Task: estimate the r2SCAN result for a nearest-neighbor N_O–H_i pair in cubic Y2O3 in Ia-3 (charge 0, C1 symmetry, local vibrational mode: the highest of 3, mainly a stretch of N-H).
Answer: harmonic vibrational frequency 3279 1/cm, wavenumber ν̃ in the harmonic approximation for ²H on the defect's H site 2395 1/cm and harmonic wavenumber after ¹⁴N → ¹⁵N isotopic substitution at the defect N atom 3272 1/cm

Task: estimate the r2SCAN+rVV10 on r2SCAN geometries result for the recoil ejection of HfF5 from the surface of rearranged form of amorphous HfO2 with F, then modified (added HF: 1.7 per nm²) (collective kick of the HfF5 unit (shared ligands in) along the surface normal, outward, 1 Hf–O and 4 F–Hf bonds to the surface, Hf at −1.84 Å relative to the highest atom, 1.19 nm² cell, 0 K) (remark: not checked against measurements; a learned potential made the glass).
Answer: rigid separation energy of neutral HfF5 from the surface (no atoms relaxed) 14.66 eV

Task: estimate the ωB97M-V/C-PCM//B3LYP-D4 result for the neutral aqueous hydrolysis of Si(OH)3-F at the Si–F bond (model with 2 extra explicit waters, reacting associatively in pure water) (remark: this method missed its lab check).
Answer: ΔG(separated reactants → reactant complex) at 25 °C 7.5 kJ mol⁻¹, Gibbs free energy of the first transition state (Si-O bond formation) relative to the separated reactants at 25 °C 38.6 kJ mol⁻¹, G(first intermediate, adduct) − G(separated reactants) at 25 °C 37.7 kJ mol⁻¹, Gibbs free energy of the second intermediate (adduct) relative to the separated reactants at 25 °C 73.3 kJ mol⁻¹, Gibbs free energy of the third transition state (Si–F cleavage with 2 H transfers) relative to the separated reactants at 25 °C 87.1 kJ mol⁻¹ and Gibbs free energy of the product complex relative to the separated reactants at 25 °C 36.9 kJ mol⁻¹

Q: What does r2SCAN give for a Ga atom (bonded to 4 O; 2.24 Å from the defect) at an O vacancy holding one H (charge -1; as H on metal; the missing O was bonded to 1 In, 1 Ga and 1 Zn; nearest metals Ga at 1.5 Å, Zn at 1.7 Å, In at 2.3 Å, Zn at 3.0 Å and Zn at 3.3 Å) in InGaZnO4 in a low-density amorphous state at 5.24 g/cm³ (remark: not checked against measurements; a learned potential made the glass; it may ionize in a larger cell; metals trap two of the electrons, and in HSE06 such forms are almost never as stable as charge +1; without the cell's charged background, about 0.2 eV higher per unit of positive charge; with the core hole its sign may differ)?
A: The Ga 1s XPS binding energy shift (initial-state approximation) referenced to the mean of all Ga sites in the defect-free film is -0.32 eV and the initial-state contribution to the Ga 1s binding energy shift, referenced to the same atom with no defect present is -0.16 eV.

Task: estimate the r2SCAN+rVV10//rev-vdW-DF2 result for the reaction H2O2* → 2 OH* on Ir(111) precovered with 1.9 (MeCp) per nm² (lateral cell area: 1.61 nm²) (remark: not checked against measurements).
Answer: ΔE of reaction with adsorbates at infinite separation -2.73 eV

Q: What does PBE0-D3(BJ) on r2SCAN+rVV10 geometries give for one Kr atom in hydrogenated amorphous Si network (H12Si108) in which 10% of the atoms are H (at one cell's bottleneck, in a ring of 8 Si atoms, centred 2.17 Å from the nearest atom of the undisturbed glass, closest contact Kr to Si 2.82 Å) (remark: not checked against measurements; a learned potential made the glass; bonds of the glass change; a lower path may be missing)?
A: The permeation energy barrier ΔE_perm (top of the easiest pathway through the glass, with the free gas as zero) is 5.30 eV and the diffusion energy barrier ΔE_diff (top of the easiest pathway through the glass, with the lowest-energy site as zero) is 5.49 eV.

Task: estimate the r2SCAN ΔSCF result for a nearest-neighbor C_O–Hf_Al pair in alpha-Al2O3 (charge +1, atom: O with 3 Al at 1.81 to 2.12 Å and 1 Hf at 1.97 Å, 2.0 Å from the defect) (remark: such values missed their lab check).
Answer: O 1s core-level binding energy shift from the defect-free crystal 0.28 eV, initial-state component of the oxygen 1s XPS chemical shift, referenced to the defect-free host 0.53 eV and screening contribution to the O 1s binding-energy shift with respect to the pristine crystal -0.25 eV

Task: estimate the r2SCAN on HSE06 geometries result for a nearest-neighbor B_Al–Ge_Al pair in w-AlN (charge 0, spin 1/2, about C1 symmetry, nucleus: N with 3 Al at 1.88 to 1.90 Å and 1 Ge at 1.95 Å, 1.95 Å from the atom with the most spin) (remark: this charge is never the stable one; in a test radical the isotropic part was over 25% off the all-electron value).
Answer: isotropic part of the nitrogen-14 hyperfine tensor 33.5 MHz and nitrogen-14 anisotropic hyperfine parameter (A∥ − a)/2 3.05 MHz

Task: estimate the r2SCAN result for N on Si's site near the interface of pseudomorphic Si0.75Ge0.25 on Si(001) (3.1 Å from the interface 1 plane, in Si0.75Ge0.25, coordinated to 4 Si) (remark: one site in one model; one charge is only metastable; the same calculation in HSE06 missed its lab check).
Answer: thermodynamic charge-state transition energy (+1/0) from the valence band top of Si0.75Ge0.25 -0.16 eV

Task: estimate the harmonic transition-state theory on optB88-vdW//rev-vdW-DF2 result for the reaction Ni(tmeda)Cl2* + Al* → Ni(tmeda)Cl* + AlCl* on Al/Ni-terminated NiAl(110) precovered with 12.2 Al per nm² (1.64 nm² cell, tmeda: tetramethylethylenediamine) (remark: the same calculation in rev-vdW-DF2 missed its lab check on clean surfaces' barriers; an adsorbed state may be short-lived; it may split as it lands; the surface itself rearranges; may be too fast, as any rise to the separated fragments isn't counted).
Answer: log10 of the site-normalized forward rate constant in s⁻¹ at unit coverages, 200 °C 8.2, log10 of the site-normalized forward rate constant in s⁻¹ at unit coverages, 300 °C 8.9 and log10 of the site-normalized forward rate constant in s⁻¹ at unit coverages, 400 °C 9.4

Task: estimate the PBEsol result for Ag-for-Si substitution at the β-Si3N4(0001)/Si-terminated CoSi2(111) CSL interface (areal solute density 1/0.49 nm⁻², commensurate 4:1 surface cells, θ = 0°, ε(Si3N4) = -1.2%, -1.2%) (remark: not checked against measurements; an idealized interface, with no sites tried inside the Si3N4; depends on the coverage, as the cell is narrow).
Answer: min E_seg vs. substitutional solute in bulk CoSi2 (E_seg < 0: segregation favored) -0.41 eV

Q: What does r2SCAN+rVV10 give for a freestanding (111)-oriented HfO2 thin film 6 cation layers thick, cut from the ferroelectric orthorhombic Pca2_1 phase (polar axis c, with 1 × (OH⁻ added on the positive face and H⁺ added on the negative face), doped with 1 Ti for Hf per 45 Å² cell, dopants in the outermost cation layer at the polarization's positive face) (remark: this method missed its lab check)?
A: The energy of Ti segregation from the film's central layers (negative if exothermic) is -0.395 eV per Ti.

Task: estimate the HSE06 result for a nearest-neighbor B_Si–V_Si pair in 3C-SiC (3C stacking, Q = -1 e, electron spin 1, symmetry ≈ Cs) (remark: the ground state is unsure; may be spin-contaminated).
Answer: total spin population on the B atoms 0.01 electrons, total spin population on the C atoms 1.91 electrons and total spin population on the Si atoms 0.08 electrons

Q: What does ωB97X-D3(BJ) give for the transition state of the gas-phase abstraction SiH(N(CH3)2)3 + O → SiH(N(CH2)(CH3))(N(CH3)2)2 + OH (on the triplet potential energy surface)?
A: The r(C–H) for the bond being broken is 1.13 Å, the C-H Mayer bond order (breaking bond) is 0.87, the incipient O–H bond distance is 1.76 Å and the forming-bond O-H Mayer BO is 0.10.

Task: estimate the TASK on r2SCAN+rVV10 geometries result for HfS2 (P-3m1) with Br replacing 5.56% of the S atoms, i.e. 1.7×10²¹ Br atoms per cm³ (layered bulk crystal, periodic neutral dopants, pristine r2SCAN+rVV10 cell, no SOC) (remark: not checked against measurements).
Answer: percentage contribution of bromine to the conduction band minimum (CBM) 0.3 % and exchange splitting of the conduction band minimum (minority minus majority spin) 0.024 eV

Task: estimate the r2SCAN+rVV10 result for Ba,Nb-codoped polar orthorhombic HfO2 (Pca2₁) with 6.25% Ba and 12.5% Nb on the cation sites (σ = 0, Hf26Nb4Ba2O64 SQS (one configuration), homogeneous P reversal through Pbcm, O anions traversing the metal planes) (remark: this method missed its lab check; real films switch at far lower fields).
Answer: intrinsic coercive field from max. dE/dP along the path, forward switching 13.8 MV/cm and intrinsic coercive field from the maximum slope of the switching path, backward 14.8 MV/cm

Q: What does r2SCAN+rVV10 give for a 6-layer stack of WSe2 in AbA BcB CaC AbA CaC AbA stacking (sites lettered from the bottom, anions in capitals) (remark: not checked against measurements)?
A: The fraction of the VBM state localized on layer 6 from the bottom is 5 %, the E_CBM(0.56 Γ→K) − E_vac (top side) is -3.882 eV, the contribution of layer 1 from the bottom to the conduction band minimum is 20 %, the contribution of layer 2 from the bottom to the conduction band minimum is 34 %, the contribution of layer 3 from the bottom to the conduction band minimum is 25 % and the contribution of layer 4 from the bottom to the conduction band minimum is 12 %.

Task: estimate the PBEsol result for Co50Ti50 with an amorphous structure (MQ structure, ferromagnetic initial magnetization) (remark: a learned potential made the glass).
Answer: typical Co–Co nearest-neighbor distance 2.43 Å, typical nearest-neighbour distance from Co to Ti 2.34 Å and typical Ti–Ti nearest-neighbor distance 2.76 Å

Task: estimate the DD-PBE0 on HSE06 geometries result for W on Hf's site next to interstitial H in HfZrO4 in Pc (polar orthorhombic phase, Hf and Zr in alternate (001) planes, charge -1, spin 1, about C1 symmetry, nucleus: H with 1 W at 1.70 Å and 1 Zr at 2.03 Å, part of the defect, 1.7 Å from the atom with the most spin).
Answer: isotropic ¹H HFCC a_iso -33.6 MHz, T(¹H) (A∥ = A_iso + 2T) 9.97 MHz and ∫(ρ↑ − ρ↓) dV over the atom's Voronoi cell 0.075 electrons

Task: estimate the optB86b-vdW on r2SCAN geometries result for the point defect Be_Al in AlTa2C in P6_3/mmc (remark: not checked against measurements).
Answer: solution energy of Be relative to bulk Be and bulk Al 1.04 eV

Q: What does RPBE//rev-vdW-DF2 give for the reaction Co(iPr-dad)* → Co* + iPr-dad* on Co/Si-terminated CoSi2(110) (iPr-dad: 1,4-diisopropyl-1,4-diazabutadiene) (remark: this method puts whole depositions too far uphill)?
A: The ΔE of reaction with adsorbates at infinite separation is -0.17 eV.

Task: estimate the HSE06-D3(BJ)//r2SCAN+rVV10 result for the reaction O-InEt2* + H2O → O-InEt(OH)* + C2H6 (co-reactant's ligand exchange; following O-H* + InEt3 → O-InEt2* + C2H6; the grafted In is bonded to one O and two OH of the surface) on (010)-oriented β-Ga2O3 with a hydroxylated surface, 5.8 terminal and 5.8 bridge-bonded OH per nm² (lateral cell area of 1.37 nm²) (remark: not checked against measurements).
Answer: adsorption energy of the reactant before it reacts (negative values mean binding) -0.78 eV, net reaction energy including product desorption, from separated reactants to separated products -0.89 eV, best-site reaction energy including product desorption, from separated reactants to separated products (best of the sites found) -1.67 eV, E(adsorbed products) − E(separated reactants), before desorption -1.22 eV and energy of desorption of the gaseous product 0.33 eV

Task: estimate the ωB97M-V//r2SCAN+rVV10 result for the reaction O-VOCl2* + NH3 → O-VOCl(NH2)* + HCl (co-reactant's ligand exchange; following O-H* + VOCl3 → O-VOCl2* + HCl; the grafted V is bonded to one O of the surface) on α-cristobalite SiO2(101) surface with a single-silanol density of 4.9 nm⁻² (lateral cell area of 1.63 nm²) (remark: r2SCAN+rVV10 missed its lab check on barriers).
Answer: Ea (relative to the adsorbed state) 1.28 eV, apparent barrier referenced to separated reactants 0.42 eV, reverse reaction barrier relative to the adsorbed product state 0.39 eV and overall energy barrier including desorption (largest rise from any state to a later one) 1.32 eV

Q: What does transition-state theory on HSE06-D3(BJ)//r2SCAN+rVV10 with a ωB97M-V cluster correction give for the reaction Si(SiH3)4(g) + H* → Si(SiH3)3* + SiH4(g) (exchange with a surface group; the two bonds swap partners) at a surface Si atom on Si(001)-(2×1):H (lateral cell size 2.36 nm²) (remark: not checked against measurements)?
A: The log10 of the first-order rate constant in s⁻¹ for barrier crossing from the adsorbed state at 400 °C is -8.6, the log10 of the first-order rate constant in s⁻¹ for barrier crossing from the adsorbed state at 600 °C is -3.8, the log10 of the first-order rate constant in s⁻¹ for barrier crossing from the adsorbed state at 800 °C is -0.8 and the log10 of the first-order rate constant in s⁻¹ for barrier crossing from the adsorbed state at 1000 °C is 1.2.

Q: What does HSE06 give for Sc,Mo-codoped polar orthorhombic Hf0.5Zr0.5O2 (Pca2₁) with 12.5% Sc and 6.25% Mo on the cation sites (zero external stress, random alloy modelled by one Hf13Zr13Sc4Mo2O64 SQS) (remark: not checked against measurements)?
A: The K_VRH is 154 GPa and the shear modulus (Voigt–Reuss–Hill average) is 92 GPa.

Q: What does r2SCAN give for an extra Co atom in amorphous SrTiO3 (charge +2, Fermi level at mid-gap, mean over cells' lowest sites) (remark: not checked against measurements; a learned potential made the glass)?
A: The solution energy relative to bulk Co is -0.10 eV and the formation energy with μ_Co set to the energy of an isolated Co atom is -4.73 eV.

Task: estimate the r2SCAN result for decohesion between adjacent (0001) planes in Sc in P6_3/mmc (cut across the 2.59 Å interlayer gap) (remark: a lower, probably false magnetic state was set aside).
Answer: rigid-body separation energy E_sep at a crack opening of 1.05 Å 0.884 J/m^2, rigid-body separation energy E_sep at a crack opening of 1.4 Å 1.267 J/m^2, rigid-body separation energy E_sep at a crack opening of 1.9 Å 1.736 J/m^2, rigid-body separation energy E_sep at a crack opening of 2.6 Å 2.207 J/m^2, rigid-body separation energy E_sep at a crack opening of 3.6 Å 2.568 J/m^2 and rigid separation energy in the large-separation limit 2.790 J/m^2

Task: estimate the ωB97M-V/SMD//B3LYP-D4 result for Si–Ge bond oxidation in SiH(GeH3)2-GeH3 (SiGe model cluster) by aqueous ClO⁻ (extra explicit H2O: 3, etchant: 1 mol/L, reaction type: multistep oxidation) (remark: this method missed its lab check).
Answer: ΔG(separated reactants → reactant complex) at 25 °C 27.5 kJ mol⁻¹, Gibbs free energy of the first transition state (Si-O bond formation) relative to the separated reactants at 25 °C 46.8 kJ mol⁻¹, ΔG of the adduct intermediate with respect to the separate reactants at 25 °C 44.5 kJ mol⁻¹, relative Gibbs free energy of transition state 2 vs. separated reactants, Ge–O bond forming, Si–Ge and O–Cl bonds breaking, at 25 °C 65.6 kJ mol⁻¹ and Gibbs free energy of the product complex relative to the separated reactants at 25 °C -367.7 kJ mol⁻¹

Q: What does HSE06 give for the point defect Au_Sb in orthorhombic Sb2Se3 in Pnma (Wyckoff position 4c, coordinated by 6 Se at an average distance of 2.95 Å)?
A: The nearest-neighbour Au–Se distance, charge state -2 is 2.47 Å and the distance of the Au atom from the lattice site, charge -2 is 1.62 Å.

Q: What does r2SCAN-D4//ωB97X-D3(BJ) give for the gas-phase dissociation Ti(CH2Ph)Cl3 → Ti(CH2Ph)Cl2 + Cl (remark: not checked against measurements)?
A: The bond dissociation energy at 0 K is 4.12 eV.

Task: estimate the PBEsol result for Cr at the Σ7 (321)[-111] symmetric tilt grain boundary in bcc Mo (one solute atom per 0.93 nm²) (remark: only its sign in r2SCAN was checked against measurements).
Answer: Rice-Wang strengthening energy per solute atom (positive = strengthening, negative = embrittling), solute in its most stable site on either fracture surface 0.66 eV

Task: estimate the HISS result for a nearest-neighbor B_Ge–V_Ge pair in diamond-cubic Ge in Fd-3m (μ_tot(q = -2) = 1 μB, μ_tot(q = -3) = 0 μB) (remark: the pair isn't bound at some charges; such values missed their lab check).
Answer: luminescence band width at 0 K for capture of a hole by the defect with charge -3 0.06 eV